{"formula": "Dion–Jacobson RbNdTa2O7", "sg": "P4/mmm", "case": "p-type conduction", "xc": "HSE06", "highest power factor normalised by the relaxation time at room temperature [×10¹⁰ W/(m K² s)]": 11, "highest power factor normalised by the relaxation time at 600 K [×10¹⁰ W/(m K² s)]": 31, "highest power factor normalised by the relaxation time at 900 K [×10¹⁰ W/(m K² s)]": 46}
{"formula": "hexagonal Dy2NiAs2", "sg": "P63/mmc", "case": "electrons as charge carriers", "xc": "r2SCAN+SOC", "remark": "The undoped crystal's own electrons and holes change the coefficient by 10 μV/K or more up to 10²¹ per cm³ at 300 K, up to 10²¹ at 600 K and up to 10²¹ at 900 K, and the second set's often at heavier doping and lower temperature too. Those values hang on the overlap, and on giving electrons and holes the same relaxation time. r2SCAN can close a real gap. In the DFT code and without spin-orbit coupling, HSE06 gives these bands no gap", "highest power factor normalised by the relaxation time at room temperature [×10¹⁰ W/(m K² s)]": 3.3, "highest power factor normalised by the relaxation time at 600 K [×10¹⁰ W/(m K² s)]": 8.1, "highest power factor normalised by the relaxation time at 900 K [×10¹⁰ W/(m K² s)]": 12}
{"formula": "triclinic BGGSe", "sg": "P1", "case": "electrons as charge carriers", "xc": "r2SCAN+SOC", "highest power factor normalised by the relaxation time at room temperature [×10¹⁰ W/(m K² s)]": 14, "highest power factor normalised by the relaxation time at 600 K [×10¹⁰ W/(m K² s)]": 25, "highest power factor normalised by the relaxation time at 900 K [×10¹⁰ W/(m K² s)]": 28}
{"formula": "monoclinic BaIr4S8", "sg": "C2/m", "case": "electrons as charge carriers", "xc": "HSE06+SOC", "highest power factor normalised by the relaxation time at room temperature [×10¹⁰ W/(m K² s)]": 6.6, "highest power factor normalised by the relaxation time at 600 K [×10¹⁰ W/(m K² s)]": 11, "highest power factor normalised by the relaxation time at 900 K [×10¹⁰ W/(m K² s)]": 11}
{"formula": "half-Heusler HoAuSn", "case": "p-type conduction", "xc": "r2SCAN+SOC", "remark": "The undoped crystal's own electrons and holes change the coefficient by 10 μV/K or more up to 10²⁰ per cm³ at 300 K, up to 10²⁰ at 600 K and up to 10²⁰ at 900 K, and the second set's often at heavier doping and lower temperature too. Those values, of which some even have their sign reversed, hang on the overlap, and on giving electrons and holes the same relaxation time. r2SCAN can close a real gap. In the DFT code and without spin-orbit coupling, HSE06 gives these bands a gap of 0.21 eV", "highest power factor normalised by the relaxation time at room temperature [×10¹⁰ W/(m K² s)]": 3.7, "highest power factor normalised by the relaxation time at 600 K [×10¹⁰ W/(m K² s)]": 11, "highest power factor normalised by the relaxation time at 900 K [×10¹⁰ W/(m K² s)]": 23}
{"formula": "hexagonal DyPdSb", "sg": "P63mc", "case": "electrons as charge carriers", "xc": "r2SCAN+SOC", "remark": "The undoped crystal's own electrons and holes change the coefficient by 10 μV/K or more up to 10²¹ per cm³ at 300 K, up to 10²¹ at 600 K and up to 10²¹ at 900 K, and the second set's often at heavier doping and lower temperature too. Those values hang on the overlap, and on giving electrons and holes the same relaxation time. In the DFT code and without spin-orbit coupling, HSE06 gives these bands no gap", "highest power factor normalised by the relaxation time at room temperature [×10¹⁰ W/(m K² s)]": 7.5, "highest power factor normalised by the relaxation time at 600 K [×10¹⁰ W/(m K² s)]": 21, "highest power factor normalised by the relaxation time at 900 K [×10¹⁰ W/(m K² s)]": 28}
{"formula": "orthorhombic Ga2GeO5", "sg": "Cmcm", "case": "p-type conduction", "xc": "r2SCAN+SOC", "highest power factor normalised by the relaxation time at room temperature [×10¹⁰ W/(m K² s)]": 16, "highest power factor normalised by the relaxation time at 600 K [×10¹⁰ W/(m K² s)]": 37, "highest power factor normalised by the relaxation time at 900 K [×10¹⁰ W/(m K² s)]": 47}
{"formula": "Ge2O3", "sg": "R-3", "case": "holes", "xc": "HSE06+SOC", "highest power factor normalised by the relaxation time at room temperature [×10¹⁰ W/(m K² s)]": 3.4, "highest power factor normalised by the relaxation time at 600 K [×10¹⁰ W/(m K² s)]": 12, "highest power factor normalised by the relaxation time at 900 K [×10¹⁰ W/(m K² s)]": 28}